First-principles data

* near-surface diffusion of F deeper into Ni/Si-terminated NiSi(010), axes b < a < c, the most weakly bound atom of an adsorbed layer of 5.2 F atoms/nm² (3 per cell), with the others left on the surface, from its most stable site on the surface to that up to 2.15 Å deep: rev-vdW-DF2 (remark: not checked against measurements; rough, as the saddle is mainly a motion of other atoms; the saddle leads to a state with a displaced host atom) change in the energy barrier on including zero-point energy -0.01 eV, attempt frequency at 300 °C 2.3e+12 s⁻¹
* near-surface diffusion of O deeper into Co/Si-terminated CoSi(100), the most weakly bound atom of an adsorbed layer of 5.1 O atoms/nm² (4 per cell), with the others left on the surface, from its most stable site on the surface to that up to 2.15 Å deep: rev-vdW-DF2 (remark: not checked against measurements; rough, as the saddle is mainly a motion of other atoms; the saddle leads to a state with another adatom moved) change in the energy barrier on including zero-point energy -0.02 eV, attempt frequency at 300 °C 5.3e+12 s⁻¹